Computed values

When Ni3Fe (I4/mmm) is calculated with MACE-MPA-0 (machine-learned potential), the enthalpy of formation is -0.08 eV per atom.
We ran PW91 on Hg2MgN2 (#164) and found that its enthalpy of formation is 0.30 eV per atom.
We ran PET-OMAD-S (machine-learned potential) on Zn2SSe (#156) and found that its enthalpy of formation is -0.74 eV per atom.
We ran r²SCAN+D3(BJ) on SnHf2Se4Te2 (#156) and found that its enthalpy of formation is -0.99 eV per atom.
When Sn3TiS8 (#166) is calculated with PW91, the enthalpy of formation is -0.63 eV per atom.
We ran MACE-MPA-0+D3(BJ) (machine-learned potential) on AlGaN2 (#31) and found that its enthalpy of formation is -1.09 eV per atom.
When GaMg2Li (#225) is calculated with PBE+D3(BJ), the enthalpy of formation is -0.22 eV per atom.
When PbAl3La2 (#25) is calculated with DFT (r2SCAN), the enthalpy of formation is -0.55 eV per atom.
When Co4GeSi3 (#146) is calculated with SCAN (remark: doubtful: it includes the strain energy of another functional's geometry), the enthalpy of formation is -0.42 eV per atom.
We ran DFT (PBEsol) on NbGe (#225) and found that its enthalpy of formation is -0.16 eV per atom.
When Ta4CN (#157) is calculated with DFT (PBEsol), the enthalpy of formation is -0.86 eV per atom.
We ran DFT (PBE) on AlScN2 (#33) (remark: doubtful: it includes the strain energy of another functional's geometry) and found that its enthalpy of formation is -1.50 eV per atom.
When Zn5Sn2MgTe8 (#156) is calculated with DFT (PBEsol) (remark: doubtful: it includes the strain energy of another functional's geometry), the enthalpy of formation is -0.30 eV per atom.
We ran r²SCAN+rVV10 on V2GeO4F2 (Pnma) (remark: doubtful: it includes the strain energy of another functional's geometry) and found that its enthalpy of formation is -2.61 eV per atom.
We ran DFT (PBEsol) on Al2AsSb (#160) and found that its enthalpy of formation is -0.23 eV per atom.
When KGe3P3 (Pmc21) is calculated with DFT (LDA), the enthalpy of formation is -0.20 eV per atom.